Computed values

Crystal; Space group; Theory; Sr-4d N(EF) per eV per Sr atom; Ca-3d N(EF) per eV per Ca atom; Au-5d N(EF) per eV per Au atom
Sr2Ca3Au4; P21/c, monoclinic; r²SCAN; 0.55; 0.40; 0.034